DFT results

According to DD-r2SCANH with spin-orbit coupling, strontium copper sulfide (SrCu2S2) (P-3m1, No. 164) has a calculated E_g of 2.36 eV.
According to r2SCAN+rVV10, barium hexafluorostannate (R-3, No. 148) has a net spin moment of 0.00 μB per atom.
At the HSE06+D3 level, Cu2Hg2Se2IBr (P21, No. 4) shows a formation energy per atom of -0.31 eV atom⁻¹.
At the r2SCAN+U level, magnesium iron fluoride (MgFe2F6) (Cmmm, No. 65) shows a calculated E_g of 2.95 eV.
According to DFT-r2SCAN, cobalt nickel boride (CoNi4B5) (Cmcm, No. 63) has a calculated E_g of 0.00 eV.
According to r2SCAN+U, lead chromium tungsten oxide (Pb2CrWO6) (I4mm, No. 107) has a maximum atomic magnetic moment μ_max of 2.36 μ_B, a magnetization of 0.00 T and an energy gain of the FM state over the most stable alternative spin configuration of -61.8 meV per magnetic atom.
At the PBEsol+DMFT at 600 K level, Ca3Cu2O4F2 (I4/mmm, No. 139) (double counting: following, kelvin: 600) shows a magnetic-ion character at the poorer band edge in DMFT, set to 0 if gapless or if a wide band determines the gap of 0.0 %.
According to DFT-HSE06, potassium zinc chromium oxide (KZnCrO3) (R3m, No. 160) has a calculated smallest direct gap of 3.68 eV.
At the HSEsol level, ZnIBr (Pna21) shows a formation energy per atom of -0.86 eV atom⁻¹.
At the DFT-r2SCAN level, m-lanthanum niobate shows a formation energy per atom of -3.42 eV atom⁻¹.
At the r2SCAN+rVV10 level, Si5As3H (P21/m, No. 11) shows a theoretical density of 3.19 g/cc and a cohesive energy per atom of 3.98 eV atom⁻¹.
At the DFT-r2SCAN level, Gd2OCl4 (P21/m, No. 11) shows a calculated E_g of 3.38 eV.
According to DFT-r2SCAN, NaCl-type iron mononitride has a theoretical density of 6.16 g/cc, a formation energy ΔE_cp relative to the most competing phases of 215 meV/atom, a cohesive energy per atom of 4.65 eV atom⁻¹ and a DOS(E_F) of 0.11 per eV per atom.
According to r2SCAN+rVV10, intermetallic Gd2In (P63/mmc, No. 194) has a calculated E_g of 0.00 eV.
At the DD-r2SCANH with spin-orbit coupling level, rubidium silver iridium chloride (Rb2AgIrCl6) (Fm-3m, No. 225) shows a calculated E_g of 3.02 eV.
According to r2SCAN+U, cesium cobalt oxide (Cs2Co3O6) (P1, No. 1) has a net spin moment of 0.00 μB per atom.
At the DFT-HSE06 level, Li3SbS4 (Pmn21) shows a calculated smallest direct gap of 3.43 eV.
According to r2SCAN+D4, GaTeCl (Pnnm, No. 58) has a formation energy per atom of -0.87 eV atom⁻¹.
According to DFT-r2SCAN, barium nickel hydride (BaNiH3) (Pm-3m, No. 221) has a theoretical density of 5.87 g/cc, a formation energy ΔE_cp relative to the most competing phases of 101 meV/atom, a cohesive energy per atom of 3.10 eV atom⁻¹ and a DOS(E_F) of 0.23 per eV per atom.
At the r2SCAN+U level, LiMgVF7 (C2) (remark: the magnetic order is undecided) shows a net spin moment of 0.10 μB per atom.
According to DFT-PBE, indium selenide bromide (R3m, No. 160) has a theoretical density of 4.47 g/cc, a formation energy ΔE_cp relative to the most competing phases of 23 meV/atom and a cohesive energy per atom of 2.77 eV atom⁻¹. Experiment gives InSeBr (CdCl2 type, R-3m) a density of 5.11 g/cm³ (experimental density, not X-ray).
According to DFT-r2SCAN, Ca2MnSbO6 (P-1) has a theoretical density of 5.01 g/cc, a formation energy ΔE_cp relative to the most competing phases of 4 meV/atom and a cohesive energy per atom of 5.19 eV atom⁻¹.
According to DFT-r2SCAN, chromium vanadium fluoride (CrVF5) (C2/c, No. 15) has a volume per atom of 13.0 Å3/atom.
According to DFT-HSE06, NaLi2AgO2 (Ibam) has a calculated E_g of 2.58 eV.